Formula, Symmetry, Method, Formation energy per atom [eV atom⁻¹], measured
tetragonal Sr2CuUO6, P4/mmm, r2SCAN+U, -2.73, -
Li3V7O10, P1, r2SCAN+U, -2.35, -
tetragonal Cu2MgO4, I41/amd, r²SCAN, -1.25, -
tetragonal BaMn2OS2, P4/mmm, r2SCAN+rVV10, -1.80, -
Ti3Bi, Pm-3n, GGA-PBE, -0.12, -
LiBF4, Cc, PBE0, -3.12, LiBF4 (P3121): formation enthalpy -1838.4 kJ/mol (298 K)
BaGdScO4, P4/nmm, r²SCAN, -3.51, -
Ba4CuO5, Cmcm, r2SCAN+rVV10, -2.46, -
tetragonal MgHfBi, P4/nmm, GGA-PBE, -0.25, -
tetragonal K2FeGeTe4, I-42m, r²SCAN, -0.59, -
NaGa3P2S2, P-4m2, r²SCAN, -0.79, -
orthorhombic Tm2Pd3Si5, Ibam, GGA-PBE, -0.76, -
monoclinic TlS, C2, r2SCAN+rVV10, -0.29, "TlS (I4/mcm): formation enthalpy -52.72 kJ/mol, or -0.2732 eV/atom (298 K)"
Rb2Au2Sb, P-3m1, r²SCAN, -0.48, -
tetragonal Li3BiO4, P42/mnm, r2SCANh, -1.66, -
YIr3, R-3m, r²SCAN, -0.64, -
rhombohedral Cs3TlBr6, R-3c, r2SCAN+rVV10, -1.46, -
Mn5ZrSi8O24, C222, r2SCAN+U+rVV10, -2.83, -
tetragonal Cs2CaCrF6, I4/mmm, r2SCAN+U, -3.31, -
AcPaO4, C2/c, r²SCAN, -3.89, -
K2Li4Mn3S6, Cmm2, r²SCAN, -1.31, -
YbMgSn, P63mc, r²SCAN, -0.59, -
La2PtSi3, Pmma, r²SCAN, -1.09, -
vacancy-ordered double perovskite Cs2PdBr6, Fm-3m, HSEsol, -1.14, -